With PBE0-D3(BJ)/SMD//B3LYP-D4 with no outer waters, we obtain for the aqueous equilibrium [NbO(OH)4(H2O)]⁻ + C6H8O7 ⇌ [Nb(C6H5O7)(OH)3]⁻ + 3 H2O (ligand, in any protonation state: citrate) (remark: not checked against measurements, and ωB97M-V/SMD's mean absolute error on binding constants is 8.1 log units) a decimal logarithm of the equilibrium constant K at 25 °C of 19.3.
With ωB97M-V//ωB97X-D3(BJ), we obtain for the gas-phase addition MoO2Br2 + NH3 → Mo(NH2O)(OH)Br2 (remark: not checked against measurements) a ΔH<sub>rxn</sub> at 298 K of 157.8 kJ/mol, a Gibbs free energy of the products relative to the reactants at 100 °C and 1 bar of 206.4 kJ/mol, a Gibbs free energy of the products relative to the reactants at 200 °C and 1 bar of 219.8 kJ/mol, a Gibbs free energy of the products relative to the reactants at 300 °C and 1 bar of 233.1 kJ/mol and a Gibbs free energy of the products relative to the reactants at 400 °C and 1 bar of 246.3 kJ/mol.
Calculations on B19 RhMo [Pmma] (r2SCAN-relaxed structure, b < a < c) with HSE06 + Boltzmann transport with a constant mean free path (remark: the same calculation in r2SCAN missed its lab check; the lattice has imaginary phonons at 295 K in one or more functionals) yield a weak-field ordinary Hall coefficient at 295 K with the magnetic field along the a axis of 1.76 ×10⁻¹⁰ m³/C, an initial slope dρ_H/dB of the ordinary Hall resistivity for B ∥ b at 295 K (negative if electron-like) of 1.72 ×10⁻¹⁰ m³/C, a low-field ordinary Hall coeff. (295 K, B ∥ c, n-type negative) of 0.609 ×10⁻¹⁰ m³/C and an orientationally averaged weak-field ordinary Hall coefficient at 295 K of 1.36 ×10⁻¹⁰ m³/C.
With r²SCAN+rVV10//rev-vdW-DF2, we obtain for the (011) face of IrSi (iridium monosilicide) [Pnma] (outer planes as cut: Si2/Ir2/Ir2/Si2 at depths of 0.0/0.8/1.1/1.8 Å, axes: 5.6 × 3.3 × 6.3 Å) (remark: not checked against measurements) an E<sub>surf</sub> of 2.01 J/m^2.
With rev-vdW-DF2, we obtain for Ru substituting for Mo in free-standing monolayer 2H-MoSe<sub>2</sub> (remark: such values missed their lab check) an ε(-/0) − E<sub>v</sub> of 1.54 eV, an E<sub>c</sub> − ε(-/0) of -0.05 eV and a position of the 0/-1 defect transition level relative to E<sub>vac</sub> of -3.99 eV.
Calculations on Pca2₁ HfO<sub>2</sub> with 6.25% Al on cation sites, compensated by vacancies on 1.56% of O sites (fully relaxed (zero stress), one Hf<sub>30</sub>Al<sub>2</sub>O<sub>63</sub> SQS realization, single ferroelectric domain, Voigt axes 1 ∥ long lattice vector and 3 ∥ P counted from fluorite) with r2SCAN (remark: not checked against measurements) yield a stiffness tensor element c<sub>11</sub> of 320 GPa, a stiffness tensor element c<sub>22</sub> of 397 GPa, a stiffness tensor element c<sub>33</sub> of 407 GPa, a stiffness tensor element c<sub>23</sub> of 133 GPa, a stiffness tensor element c<sub>13</sub> of 93 GPa and a stiffness tensor element c<sub>12</sub> of 123 GPa.
With PBE0-D3(BJ), we obtain for gaseous WOF2 an energy of the triplet relative to the singlet of 10.1 kJ/mol.
Calculations on gaseous ZrCl2Br (name: bromodichlorozirconium) with CCSD(T)//ωB97X-D3(BJ) (remark: not checked against measurements; a ground state's spin is unsure) yield an EA_adiab of 1.43 eV and a vertical detachment energy (VDE) of the anion of 1.53 eV.
Calculations on a substitutional nitrogen impurity at the oxygen site in HfSiO<sub>4</sub> (hafnium(IV) silicate) [I4<sub>1</sub>/amd] (charge +3, spin 1, about C1 symmetry, nucleus: O with 1 Si at 1.63 Å and 2 Hf at 2.14 to 2.26 Å, 2.5 Å from the atom with the most spin) with HSE06 (remark: this charge is never the stable one; a lower, rearranged state exists) yield a smallest-magnitude principal value of the ¹⁷O hyperfine tensor of -4.06 MHz, an intermediate-magnitude principal value of the ¹⁷O hyperfine tensor of -4.10 MHz, a principal component of A(¹⁷O) with the largest absolute value of -19.0 MHz and a core contribution to the ¹⁷O Fermi contact term of 3.81 MHz.
Calculations on the 21 O atoms (those within 4 Å of the defect) at an O vacancy holding one H (charge -1; as H on metal; the missing O was bonded to 4 Zn; nearest metals Zn at 1.6 Å, Zn at 1.8 Å, Zn at 1.9 Å, Zn at 2.1 Å and Zn at 2.9 Å) in non-crystalline Ga-Zn oxide of metal composition Ga:Zn = 1:2 with r2SCAN (remark: not checked against measurements; a learned potential made the glass; it may ionize in a larger cell; metals trap two of the electrons, and in HSE06 such forms are almost never as stable as charge +1; without the cell's charged background, about 0.2 eV higher per unit of positive charge) yield an average defect-induced change in the initial-state O 1s binding energy of the same atoms of -0.14 eV.
Calculations on HCO(ads) → CO(ads) + H(ads) on the Ru(0001) surface with rev-vdW-DF2 (remark: not checked against measurements) yield a Δ<sub>r</sub>E for separately adsorbed species of -1.04 eV.
Calculations on a substitutional magnesium impurity at the boron site in BN (boron nitride) [F-43m] (q = -1, n<sub>def</sub> = 1 × 10²⁰ cm⁻³, no scattering by free carriers) with r²SCAN + T-matrix and Boltzmann transport (remark: this method missed its lab check on dopants that give free carriers; the defect's scattering is probably a little low) yield a mean defect-induced phonon scattering rate at 3 THz of 0.21 ns⁻¹, a mean defect-induced phonon scattering rate at 4 THz of 0.79 ns⁻¹, a mean defect-induced phonon scattering rate at 6 THz of 7.3 ns⁻¹, a mean defect-induced phonon scattering rate at 8 THz of 96 ns⁻¹, a mean defect-induced phonon scattering rate at 12 THz of 150 ns⁻¹ and a mean defect-induced phonon scattering rate at 16 THz of 110 ns⁻¹.